## tetragonal Ta3Pd7Au2 intermetallic in I4/mmm, No. 139, neutral antisite gold on the palladium sublattice (AuPd) (next to 2 Au, 6 Pd and 4 Ta), 24-atom host supercell
hybrid DFT (HSE06) results
density of electronic states g(E) within roughly 0.4 eV on either side of the Fermi level: 0.405 states/eV per atom

## tetragonal PdAuIn4 intermetallic in P4/mmm, No. 123
PET-OMat-S (machine-learned potential) results
average volume per atom: 23.6 Å^3/atom

## IrPdSi in F-43m, neutral Ir-on-Si antisite, 48-atom cell
hybrid DFT (HSE06) results
density of electronic states g(E) within roughly 0.4 eV on either side of the Fermi level: 0.332 states/eV per atom

## Ta2Nb2Ir5 in Immm
MACE-MPA-0 (machine-learned potential) results
GH: 107.3 GPa
VRH Young's modulus: 284.3 GPa
highest Γ-point phonon frequency of the simulation cell: 191.1 cm-1
mixing enthalpy with respect to I4/mmm Ta4Ir5 and I4/mmm Nb4Ir5: -10.40 meV atom⁻¹
Poisson's ratio νH in the Hill approximation: 0.324
polycrystalline longitudinal sound velocity: 4.853 km/s

## rocksalt CrN in Fm-3m, No. 225, aluminum dopant on a chromium site (AlCr), doped with 25% aluminum
hybrid DFT (HSE06) results
remark: not the ground state
density of electronic states g(E) within roughly 0.4 eV on either side of the Fermi level: 0.005 states/eV per atom
net spin magnetization integrated over the cell: 9 Bohr magnetons
largest atomic spin magnetic moment: 2.642 Bohr magnetons

## SrCuBi in P63/mmc, (11-20) surface, 4.6 Å film
DFT (LDA) results
calculated minimum direct band gap: 0.908 eV

## HfWO4 in P4/nmm, (100) surface, 3.5 Å film
DFT (PBEsol) results
remark: doubtful: the cells may differ in a second way, such as a distortion that only some of them made, so their differences needn't come from the stated change
E_surf: 1.03 J m-2

## HoTlS2 in R-3m, (11-20) surface, 4.0 Å film
DFT (PBEsol) results
remark: not the ground state
largest atomic spin magnetic moment: 3.786 Bohr magnetons

## tetragonal NaAlI4 (sodium aluminum iodide) in I-4, No. 82, silicon dopant on an aluminum site (SiAl), site fraction 1/8
DFT (PBEsol) results
energy of substitution: 2.53 eV

## cubic TiW2Mn intermetallic in F-43m, No. 216, (110) face, thickness t = 8.6 Å
DFT (r2SCAN) results
remark: doubtful
net magnetic moment μ: 0.42 μB/atom

## orthorhombic SrMgSn intermetallic in Pnma, No. 62, (001) face, thickness t = 13.1 Å
DFT (r2SCAN) results
average nearest-neighbor distance: 3.051 angstrom
geometric slab thickness excluding atomic radii: 12.16 angstrom
separation of the closest pair of atoms: 2.825 angstrom

## Fe in R-3m, (0001) surface, 7.7 Å film
DFT (PBEsol) results
work function: 5.35 eV
expt.: Fe (bcc, Im-3m): work function = 4.6 eV

## tetragonal Sc2ZrZn intermetallic in P4/mmm, No. 123
optB88-vdW results
remark: doubtful: it includes the strain energy of another functional's geometry
E_f: -0.22 eV/atom

## In4GeS3 in Pmmn
vdW-DF-cx results
density of electronic states g(E) within roughly 0.4 eV on either side of the Fermi level: 0.233 states/eV per atom

## monoclinic MoReSe4 (molybdenum rhenium selenide) in Cm, No. 8
DFT (r2SCAN) results
remark: doubtful: it includes the strain energy of another functional's geometry
E_f: -0.45 eV/atom

## tetragonal VIr2 intermetallic in I4_1/amd, No. 141, (101) face, thickness t = 3.7 Å
vdW-DF2 results
density of electronic states g(E) within roughly 0.2 eV on either side of the Fermi level: 0.893 states/eV per atom
largest atomic spin magnetic moment: 0.000 Bohr magnetons